Computed values

RPBE predicts that the (0001) trigonal Ta-Pt-Sn compound TaPt9Sn2 surface (No. 164) has an adsorption energy of H by RPBE of -0.10 eV, an adsorption energy of S by RPBE of -0.59 eV and an adsorption energy of H less that of S by RPBE of 0.50 eV.
RPBE gives the (001) monoclinic Sc-Mn-Sn compound Sc3Mn18Sn19 surface (No. 12) (slab: large) an adsorption energy of H by RPBE of -0.34 eV, an adsorption energy of Cl by RPBE of -0.56 eV and an adsorption energy of H less that of Cl by RPBE of 0.22 eV.
RPBE gives the (01-12) face of rhombohedral LaAgO2 (lanthanum silver oxide) (No. 166) an adsorption energy of H by RPBE of 0.34 eV.
RPBE gives the (102) face of monoclinic Ir3Pd13Sb16 (iridium palladium antimonide) (No. 10) an adsorption energy of H by RPBE of 0.23 eV, an adsorption energy of S by RPBE of 0.01 eV and an adsorption energy of H less that of S by RPBE of 0.22 eV.
RPBE predicts that the (100) face of monoclinic RhPd2As6 (rhodium palladium arsenide) (No. 14) has an adsorption energy of H by RPBE of 0.05 eV.
RPBE gives the (001) tetragonal Ta-Mn-Ga-Al compound TaMnGa4Al2 surface (No. 129) an adsorption energy of H by RPBE of -0.17 eV.
RPBE predicts that hexagonal Na-Pt-Au-Sn compound Na3PtAu2Sn3 (No. 189) (slab: large) (remark: relaxed again to a volume 8% larger than its try's) has an adsorption energy of H by RPBE of 0.12 eV, an adsorption energy of CH3 by RPBE of 0.98 eV and an adsorption energy of H less that of CH3 by RPBE of -0.86 eV.
RPBE predicts that the (001) face of tetragonal Ni5ZnTe2 (nickel zinc telluride) (No. 139) has an adsorption energy of H by RPBE of 0.10 eV.
RPBE predicts that the (11-21) surface of TmAgGe (P-62m) has an adsorption energy of H by RPBE of -0.51 eV, an adsorption energy of S by RPBE of -2.05 eV and an adsorption energy of H less that of S by RPBE of 1.53 eV.
RPBE gives the (10-11) hexagonal Co2SbAs surface (No. 187) an adsorption energy of H by RPBE of 0.05 eV.
RPBE gives the (01-12) face of trigonal HfTi2N3 (hafnium titanium nitride) (No. 164) (slab: large) an adsorption energy of H by RPBE of -0.29 eV.
RPBE predicts that orthorhombic SrNbO3 (strontium niobium oxide) (No. 62) (slab: large) (remark: −1.19 eV on another face) has an adsorption energy of H by RPBE of -0.38 eV.
RPBE gives the (113) tetragonal Ta-Ni-Be compound TaNi4Be surface (No. 129) an adsorption energy of H by RPBE of -0.58 eV, an adsorption energy of N by RPBE of -0.68 eV and an adsorption energy of H less that of N by RPBE of 0.10 eV.
RPBE gives the (112) stannite Cu2HgGeTe4 surface an adsorption energy of H by RPBE of -0.21 eV, an adsorption energy of CO by RPBE of -0.54 eV and an adsorption energy of H less that of CO by RPBE of 0.33 eV.
RPBE predicts that the (131) surface of LaNiGa3 (Cmmm) has an adsorption energy of H by RPBE of -0.34 eV, an adsorption energy of OH by RPBE of -1.08 eV and an adsorption energy of H less that of OH by RPBE of 0.74 eV.
RPBE predicts that ThSnGe (Cmcm) (remark: −0.14 eV on another face) has an adsorption energy of H by RPBE of 0.21 eV.